Calculated properties

We ran PET-OMAD-S (machine-learned potential) on the neutral tungsten self-interstitial in trigonal Li₂WF₆ (P3̄1m) (relative to the pure elements, supercell of 27 atoms) and found that its defect formation energy is 2.38 eV.
When a neutral N interstitial in V2AlN (R-3m) (28-atom cell) is calculated with HSE06, the density of states within about 0.4 eV of the Fermi energy is 0.508 states/eV per atom.